Simulation summary

| Formula | Symmetry | Case | Functional | Remark | Result |
|---|---|---|---|---|---|
| 4H-SiC | P63mc | Mg on Si's site next to interstitial C, in its lowest form at each charge | DFT-HSE06 | not checked against measurements | Fermi level above E$_{V}$ at which the stable charge state changes between -1 and -2, for a hydrostatic volume change of -1.5% 2.485 eV; Fermi level above E$_{V}$ at which the stable charge state changes between -1 and -2, for a hydrostatic volume change of +1.5% 2.461 eV; defect level E(-1/-2) − E$_{v}$, (001) biaxial strain of -2% 2.323 eV; defect level E(-1/-2) − E$_{v}$, (001) biaxial strain of +2% 2.401 eV; (-1/-2) charge transition level above the VBM at -1% strain under uniaxial stress along [100], most favorable defect orientation 2.410 eV; (-1/-2) charge transition level above the VBM at +1% strain under uniaxial stress along [100], most favorable defect orientation 2.474 eV |
| a-InZnO (In:Zn = 1:1) | - | H atom (neighbours In at 1.95 Å (which has 5 O), In at 2.07 Å (5 O); nearest O at 2.81 and 2.94 Å) at an O vacancy holding one H (charge -1; as H on metal; the missing O was bonded to 3 In; nearest metals In at 2.1 Å, In at 2.2 Å, In at 2.3 Å, Zn at 3.1 Å and Zn at 3.2 Å) | DFT-r2SCAN | such values missed their lab check, which had only other elements; a learned potential made the glass; it may ionize in a larger cell; metals trap two of the electrons, and in HSE06 such forms are almost never as stable as charge +1 | ²H quadrupole coupling C_Q (eQV_zz/h) 0.050 MHz; quadrupole asymmetry parameter η 0.07 |
| gas-phase dissociative ionization e⁻ + SrCp2 → SrCp⁺ + Cp + 2 e⁻ | - | - | CCSD(T)//ωB97X-D3(BJ) | not checked against measurements | thermochemical threshold E$_{th}$(0 K) 8.79 eV |
| isolated Co adatom on a pseudomorphic Ir monolayer on Rh(111) | - | - | r2SCAN+rVV10 | not checked against measurements; the program warned about an electronic state; the slab's magnetism may be an artefact; the added element's arrangement is assumed | lowest hopping diffusion barrier 0.190 eV |
| α-cristobalite SiO$_{2}$(101) surface with 2.4 OSi(CH3)3 and 2.4 OH groups per nm² | - | surface Si atom (bonded to O and 2 C, and to Si of the adsorbate; 1.4 Å below the adsorbate-free surface's top heavy atom) beside reacted SiF2 (turned into CH3F2Si (with CH3 from the slab, on Si)), adsorption density 0.61 nm⁻² | HSE06 ΔSCF on r2SCAN+rVV10 geometries | its lab check passed, but had no case like this; one of several forms of this termination; other products may be lower | E$_{B}$(Si 2p3/2) (adsorbate-free surface E$_{vac}$ = 0, calibrated to one experimental line) 105.84 eV; binding energy offset of the silicon 2p3/2 photoemission peak from the substrate's own peak -2.02 eV |
| pristine (110) facet of Ta | - | ordered monolayer of the phosphonic acid C11H26NO3P (R-PO(OH)2 → RPO3H* + ½ H2, R = 11-aminoundecyl), 4.35 molecules/nm², 1 per cell | BEEF-vdW on rev-vdW-DF2 geometries | this kind of calculation missed its lab check; such changes were mostly too negative | overlayer-induced change in work function ΔW -1.95 eV |
| cubic GaP | - | Sb dopant on a Ga site, spin state with total moment 0 μB for defect charge 0 and 1 μB for defect charge -1 | DD-r2SCAN | such values missed their lab check | vertical excitation energy from the defect level to the CBM, initial charge state -1 0.51 eV; vertical luminescence energy for valence-band hole capture, initial defect charge -1 1.84 eV |
| fluorinated α-Al2O3(0001), with 15.3 F per nm² | - | ligand transfer F* + SiCl(CH3)3 → Cl* + SiF(CH3)3, which hands Cl to a top Al atom (originally bonded to 3 O and 3 F), 1.37 nm² cell | rev-vdW-DF2//r2SCAN+rVV10 | r2SCAN+rVV10 missed its lab check on barriers; a lower path may exist; a surface atom is also pulled from its site | activation energy E$_{a}$, referenced to the adsorbed state 2.48 eV; transition-state energy vs. reactants at infinite separation 2.19 eV; reverse reaction barrier with an intermediate as the initial state 2.46 eV; overall barrier height with desorption, max(E$_{j}$ − E$_{i}$) for state j after state i 2.48 eV |